First-principles data

crystal; space group; method; magnetic anisotropy energy density K calculated self-consistently with r²SCAN [MJ/m³]; MAE per magnetic atom (r2SCAN, self-consistent) [meV]
YCo5; P6/mmm; r²SCAN with spin-orbit coupling, self-consistent; 3.24; 0.335
VReCl6; P312; r²SCAN with spin-orbit coupling, self-consistent; -4.32; -2.676
CrRbI₂F₂; P4/mmm, no. 123; r²SCAN with spin-orbit coupling, self-consistent; -0.20; -0.187
TaMnNi2; I-4m2; r²SCAN with spin-orbit coupling, self-consistent; 4.51; 1.445
MnAcGe; I4₁md, no. 109; r²SCAN with spin-orbit coupling, self-consistent; 0.42; 0.205
MnPb₂TeO₆; Fm3̄m, no. 225; r²SCAN with spin-orbit coupling, self-consistent; -0.11; -0.087
Ir₃Fe; I4/mmm, no. 139; r²SCAN with spin-orbit coupling, self-consistent; -12.91; -4.444
Hf2MnFe; P4/mmm; r²SCAN with spin-orbit coupling, self-consistent; 2.99; 0.610
BiI3-type iron(III) chloride; -; r²SCAN with spin-orbit coupling, self-consistent; -0.17; -0.100
FeAuF4; C2/m; r²SCAN with spin-orbit coupling, self-consistent; 0.22; 0.151
Bi₂MnSc; P3̄m1, no. 164; r²SCAN with spin-orbit coupling, self-consistent; 1.58; 1.021
OsCa₃LiO₆; R3̄c, no. 167; r²SCAN with spin-orbit coupling, self-consistent; -1.50; -1.243
OsCsO₃; P6₃/mmc, no. 194; r²SCAN with spin-orbit coupling, self-consistent; -34.12; -19.64
hexagonal FeInO3; P63/mmc; r²SCAN with spin-orbit coupling, self-consistent; 0.98; 0.360
IrCo₂Ta; P4/mmm, no. 123; r²SCAN with spin-orbit coupling, self-consistent; 5.87; 0.954
MnPbI₄; R3̄m, no. 166; r²SCAN with spin-orbit coupling, self-consistent; 0.04; 0.053
Mn₂CaTeCl₄; P3̄m1, no. 164; r²SCAN with spin-orbit coupling, self-consistent; -0.13; -0.095
RhFeCa₃O₆; R3̄c, no. 167; r²SCAN with spin-orbit coupling, self-consistent; 0.55; 0.444
Sr3BiMnF5; P4/nmm; r²SCAN with spin-orbit coupling, self-consistent; 1.45; 1.712
RuLiO₃; R3̄, no. 148; r²SCAN with spin-orbit coupling, self-consistent; 3.55; 1.171
Ruddlesden-Popper Sr3Fe2O6; I4/mmm; r²SCAN with spin-orbit coupling, self-consistent; -0.38; -0.182
PtMnO₃; R3̄, no. 148; r²SCAN with spin-orbit coupling, self-consistent; 0.37; 0.130
AlIrNiFe₂; I4mm, no. 107; r²SCAN with spin-orbit coupling, self-consistent; 2.09; 0.271
MnPTe₃; R3̄, no. 148; r²SCAN with spin-orbit coupling, self-consistent; -1.51; -1.364
MnPb₂I₆; R3̄m, no. 166; r²SCAN with spin-orbit coupling, self-consistent; 0.03; 0.063